Compound & Space group & System & Method & Remark & Result \\
\hline
PdInSb & Fmmm & - & MACE-MPA-0 (machine-learned potential) & without LO-TO splitting & maximum zone-center phonon frequency (no LO-TO splitting) 151 cm⁻¹ \\
MoIrGe & Imma & - & HISS & - & DOS within ~0.2 eV of EF 0.393 states/eV per atom \\
SrCa₂NP & P4/mmm & - & GLLB-SC & - & calculated smallest direct gap 1.948 eV \\
MgV₂S₄ & C2/m & in the unit cell of MgV₂Se₄ & r²SCAN & - & mean nearest-neighbour distance 2.453 Å; S-site bond distance averaged over the first neighbor shell 2.542 Å \\